DFT results

HSE gives a Zr interstitial in A-La2O3 (ground-state configuration along the migration path) (remark: a rival form or path lies close; the supercell may bias an open shell's anisotropy; not checked against measurements) an isotropic principal value of the elastic dipole (positive if it expands the crystal) (charge +2, Fermi level at the valence band top) of 9.8 eV. HSE gives interstitial Pd in zinc-blende GaP (space group F-43m) (in the lowest form on its migration path) (remark: not checked against measurements) an isotropic principal value of the elastic dipole (positive if it expands the crystal) (charge 0) of 5.3 eV.